Calculated properties

When B₂NAs in P4̄m2 (ε_[001] = -1.5%, uniaxial) is calculated with SCAN (remark: doubtful: so small a gap may close between the k-points), the computed band gap is 0.1 eV.

When Cd₂Ge in Fm3̄m is calculated with DFT (PBEsol), the C44 is 12.39 GPa, the Hill-averaged Poisson ratio is 0.408, the polycrystalline longitudinal elastic wave velocity v_l is 3.132 km/s, the transverse wave speed c_T in a polycrystalline solid is 1.234 km/s and the θ_D from elastic constants is 147.2 K.

When ScGaAl₂O₆ in R3 (+2.4% biaxial strain parallel to (101̄0)) is calculated with CHGNet 0.3.0 (machine-learned potential), the strain energy E_s is 9.641 meV/atom and the mean in-plane stress σ_∥ (positive = tensile) is 6.310 GPa.

When NaGaTe₂ in I4/mcm is calculated with DFT (PBEsol), the ΔH_f is -0.6 eV atom⁻¹.

We ran rev-vdW-DF2 on RuNi3Si8 in Cmmm and found that its computed band gap is 0.0 eV.

When In₆PAs₅ in P3m1 is calculated with PBE+D3(BJ) (remark: doubtful: it includes the strain energy of another functional's geometry), the ΔH_f is -0.2 eV atom⁻¹.

When AlB₇N₈ in P6̄m2 (under 6 GPa) is calculated with PBE+D3(BJ), the m_e* is 0.46 mₑ.

When Ga2PSb in Ima2 is calculated with DFT (PBE), the density ρ is 4.808 g cm⁻³, the avg. NN distance r_NN is 2.472 Å, the cell parameter a is 8.292 Å, the lattice constant b is 8.306 Å and the unit-cell parameter c is 11.72 Å.